Substitutional antimony on the silicon site in 6H-carborundum in P6₃mc was studied in a hydrogen-like model (on r2SCAN's band mass) (remark: a hydrogen-like estimate), where its donor CTL below the CB minimum equals 0.08 eV and its deepest defect energy level (above the VBM or below the CBM, whichever is closer) equals 0.08 eV. The magnesium interstitial in Sc₂In₄O₉ in P3̄c1 was studied in a hydrogen-like model (on r2SCAN's band mass) (remark: a hydrogen-like estimate), where its donor CTL below the CB minimum equals 0.02 eV and its deepest defect energy level (above the VBM or below the CBM, whichever is closer) equals 0.09 eV. Within a hydrogen-like model (on r2SCAN's band mass), the cadmium interstitial in MgGa₂GeN₄ in I4̄2m (remark: a hydrogen-like estimate) is found to have a donor CTL below the CB minimum of 0.03 eV and a deepest defect energy level (above the VBM or below the CBM, whichever is closer) of 0.14 eV. Antisite indium on the gallium sublattice in ordered In₀.₅Ga₁.₅O₃ in P1̄ was studied in r2SCAN, against HSE06's band edges, where its donor CTL below the CB minimum equals 3.12 eV and its deepest defect energy level (above the VBM or below the CBM, whichever is closer) equals 0.64 eV.